DFT results

Compound  Symmetry  Method  Result
Ca2ScPaS6  P21/c  r2SCAN  cell volume per atom 23.3 Å3/atom
yttrium nickel hafnium nitride (YNiHf2N4)  Cmcm, No. 63  r2SCAN  magnetization M 0.00 μB per atom
Li-Sr-Bi compound LiSrBi  Pnma, No. 62  r2SCAN+rVV10  absolute value of eQV_zz/h at the strontium nucleus 12.6 MHz; highest nuclear quadrupole resonance frequency of strontium 2.09 MHz; main component V_zz of the EFG tensor at Bi 10.0 ×10²¹ V/m²; EFG asymmetry (Bi) 0.18; absolute value of eQV_zz/h at the bismuth nucleus 102 MHz; highest nuclear quadrupole resonance frequency of bismuth 17.0 MHz
Y-Hf-Pd compound YHf2Pd9  P4/mmm, No. 123  r2SCAN  orbital-resolved DOS at E_F for Y 4d (eV⁻¹ per Y atom) 0.14; orbital-resolved DOS at E_F for Hf 5d (eV⁻¹ per Hf atom) 0.18; orbital-resolved DOS at E_F for Pd 4d (eV⁻¹ per Pd atom) 0.022
sodium thallium rhenium fluoride (NaTlReF6)  P-31c, No. 163  r2SCAN  F 2p electron count per atom (filled states) 5.6; occupied F 2p band center relative to the valence band maximum -5.10 eV
cesium rubidium protactinium bromide (CsRbPaBr6)  P-31c, No. 163  r2SCAN+rVV10 shifted to the HSE06 gap  RI (long-wavelength limit) 1.66; ε_inf 2.75; n at 589 nm 1.68; long-wavelength refractive-index anisotropy 0.015; Δn(589 nm) 0.016; Abbe number V_d 39
Ca-Ir-Zn compound Ca4Ir2Zn3  C2/m, No. 12  r2SCAN  cell volume per atom 23.3 Å3/atom
La2AuIn8  P4/mmm  r2SCAN  D(E_F) with spin-orbit interaction 0.42 per eV per atom
calcium gadolinium silver fluoride (CaGdAgF6)  P-6, No. 174  r2SCAN  mean-field ordering temperature 1.7 K; Weiss temperature θ_W -1.7 K; magnon band width 0.13 meV; highest magnon speed 0.068 km/s; magnon velocity (minimum) 0.01 km/s
francium lanthanum indium chloride (Fr2LaInCl6)  Fm-3m, No. 225  HSE06  calculated smallest valence-to-conduction band separation at the same k-point 3.86 eV; calculated fundamental gap including spin–orbit effects 3.72 eV; calculated min. direct gap (incl. SOC) 3.83 eV
Y2NpO6  P42/mnm  r2SCAN  convex hull distance ΔE_hull 0.0 meV atom⁻¹; atomization energy per atom 6.85 eV/atom; crystallographic density D_x 6.44 g cm⁻³; ΔE_f with SOC -3.585 eV/atom
scandium nickel germanide (ScNiGe)  Pnma, No. 62  r2SCAN  cell volume per atom 15.4 Å3/atom